Calculated properties

* a free-standing (001) film of 6 cation layers cut from polar orthorhombic (Pca21) Hf0.5Zr0.5O2, polar axis c, Hf and Zr in alternate planes, with 2 NH3 taken up on each face per 26 Å² cell, faces named by its polarization as cut: HSE06 on r²SCAN+rVV10 geometries (remark: not checked against measurements; the film left that phase as it relaxed, and what it became depends on the search; sensitive to the arrangement of H) vacuum level at the polarization's positive face minus that at its negative face -0.01 eV
* freestanding ZrO2 membrane with (101) faces and 8 cation layers, derived from the polar oIII polymorph (Pca2_1), polarization along c, fluorine substituted for oxygen 2:1 on both surfaces, 3 O replaced per surface per 37 Å² cell: r²SCAN+rVV10 (remark: not checked against measurements; it may have no barrier to the lower form; only metastable) vacuum level at the polarization's positive face minus that at its negative face -1.28 eV
* freestanding HfO2 membrane with (011) faces and 8 cation layers, derived from the polar oIII polymorph (Pca2_1), c as the polar axis, uptake of 4 H2O per surface plus transfer of 1 H⁺ from the positive to the negative surface, cell area 37 Å²: r²SCAN on r²SCAN+rVV10 geometries (remark: not checked against measurements; some molecules are loosely bound and turn easily; sensitive to the arrangement of H) vacuum level at the polarization's positive face minus that at its negative face 0.79 eV